First-principles data

Formula; Space group; Theory; Result
Ba3AlP3; #64; r2SCAN+rVV10; "rms displacement along one axis at 0 K (Ba) 0.042 Å; rms displacement along one axis at 0 K (Al) 0.052 Å; rms displacement along one axis at 0 K (P) 0.056 Å"
MnScInS4; #74; DFT-r2SCAN; "rms displacement along one axis at 0 K (Mn) 0.054 Å; rms displacement along one axis at 0 K (Sc) 0.049 Å; rms displacement along one axis at 0 K (In) 0.040 Å; rms displacement along one axis at 0 K (S) 0.053 Å"
CaHf(AsO4)2; #119; DFT-r2SCAN; "rms displacement along one axis at 0 K (Ca) 0.042 Å; rms displacement along one axis at 0 K (Hf) 0.028 Å; rms displacement along one axis at 0 K (As) 0.033 Å; rms displacement along one axis at 0 K (O) 0.058 Å"
AgCuIn2Sn2S8; Imm2; DFT-r2SCAN; "rms displacement along one axis at 0 K (Ag) 0.047 Å; rms displacement along one axis at 0 K (Cu) 0.058 Å; rms displacement along one axis at 0 K (In) 0.041 Å; rms displacement along one axis at 0 K (Sn) 0.038 Å; rms displacement along one axis at 0 K (S) 0.050 Å"
MnAlGe; Pnma; DFT-r2SCAN; "rms displacement along one axis at 0 K (Mn) 0.043 Å; rms displacement along one axis at 0 K (Al) 0.054 Å; rms displacement along one axis at 0 K (Ge) 0.042 Å"
CaCu5-type YFe5; P6/mmm; DFT-r2SCAN; "rms displacement along one axis at 0 K (Y) 0.039 Å; rms displacement along one axis at 0 K (Fe) 0.044 Å"
Sr5As4; #64; r2SCAN+rVV10; "rms displacement along one axis at 0 K (Sr) 0.045 Å; rms displacement along one axis at 0 K (As) 0.045 Å"
ZnCo2Te4; #227; DFT-r2SCAN; "rms displacement along one axis at 0 K (Zn) 0.047 Å; rms displacement along one axis at 0 K (Co) 0.039 Å; rms displacement along one axis at 0 K (Te) 0.035 Å"